Calculated properties

reaction RhCp(CO)2(g) + 25/2 O3(g) → Rh(s) + 5 CO2(g) + 2 CO(g) + 25/2 O2(g) + 5/2 H2O(g) by CCSD(T) with measured sublimation enthalpies → reaction enthalpy ΔH at T = 298 K -46.70 eV
the reaction Ir(hfac)(CO)2(g) + BH3(g) → Ir(s) + BH2OC(CF3)(CHC(CF3)(O))(g) + 2 CO(g) + 1/2 H2(g), hfac: hexafluoroacetylacetonate by ωB97M(2) with measured sublimation enthalpies (remark: the same calculation in ωB97M-V missed its lab check) → reaction enthalpy ΔH at T = 298 K -0.29 eV